Computed values

According to r2SCAN, Hf2NbS8Zr in P-3m1 has a density of states within about 0.4 eV of the Fermi level of 0.206 states/eV per atom.
At the PBEsol level, a two-dimensional (2D) nanosheet of AuF2 shows a density of states within about 0.4 eV of the Fermi level of 0.478 states/eV per atom.
According to LDA, VSn3S8 in P2/m (+0.75% uniaxial strain along [100]) has a density of states within about 0.4 eV of the Fermi level of 0.352 states/eV per atom, a spin polarisation near the Fermi level of 36.65 % and a largest spin moment on one atom of 0.697 μB.
At the GFN1-xTB (tight binding) level, Mo3S6Se2Ta in Pm ((001) biaxial strain, ε = +2%) shows a density of states within about 0.4 eV of the Fermi level of 0.342 states/eV per atom.
At the LDA level, Fe2NiPt in Pmm2 shows a density of states within about 0.4 eV of the Fermi level of 0.916 states/eV per atom, a spin polarisation near the Fermi level of -31.54 % and a largest spin moment on one atom of 2.761 μB.
At the PBE level, Sn4C9Si3 in P3m1 shows a density of states within about 0.4 eV of the Fermi level of 0.165 states/eV per atom.
According to PBEsol, CoNi3Si4Ti4 in Pm has a density of states within about 0.4 eV of the Fermi level of 0.638 states/eV per atom.
At the PBE+D3(BJ) level, Mo3ReS8 in P-6m2 (shear strain of +4.5% between the [1-100] and [11-20] directions) shows a density of states within about 0.4 eV of the Fermi level of 0.259 states/eV per atom, an energy relative to the unstrained cell of 8.305 meV/atom and a shear stress of 3.326 GPa.
According to PBE, Si8TaW3 in C2/m (+1% [100] uniaxial strain) has a density of states within about 0.4 eV of the Fermi level of 0.216 states/eV per atom, an energy relative to the unstrained cell of 1.887 meV/atom and a uniaxial stress, positive in tension of 4.328 GPa.
At the PBE+D3(BJ) level, MoTe8W3 in Pm shows a density of states within about 0.4 eV of the Fermi level of 0.313 states/eV per atom.
At the PBE+D3 level, BaMgB8 in Pmn21 (remark: doubtful) shows a density of states within about 0.4 eV of the Fermi level of 0.052 states/eV per atom.
At the PBEsol level, BCo2Ni in Pnma ((001) biaxial strain, ε = +2.25%) shows a density of states within about 0.4 eV of the Fermi level of 1.025 states/eV per atom, a spin polarisation near the Fermi level of -53.38 %, a largest spin moment on one atom of 1.158 μB, an energy relative to the unstrained cell of 9.482 meV/atom and a mean in-plane stress, positive in tension of 7.385 GPa.
According to r2SCAN, Pd5Pt3Si8 in Pm (shear strain of +1.2% between the [001] and [010] directions) has a density of states within about 0.4 eV of the Fermi level of 0.242 states/eV per atom, an energy relative to the unstrained cell of 0.571 meV/atom and a shear stress of 1.051 GPa.
At the PBEsol level, Fe3MnNi12 in P4/mmm ((001) biaxial strain, ε = -1.6%) shows a density of states within about 0.4 eV of the Fermi level of 0.845 states/eV per atom, a spin polarisation near the Fermi level of -37.44 %, a largest spin moment on one atom of 3.068 μB, an energy relative to the unstrained cell of 5.456 meV/atom and a mean in-plane stress, positive in tension of -5.191 GPa.
According to PBE, Pb3Te7Zr2 in I4/mmm has a density of states within about 0.4 eV of the Fermi level of 0.417 states/eV per atom.
According to PBEsol, Fe2CoPd in Amm2 (on the lattice of Fe2CoNi) has a density of states within about 0.4 eV of the Fermi level of 0.909 states/eV per atom, a spin polarisation near the Fermi level of -46.16 % and a largest spin moment on one atom of 2.724 μB.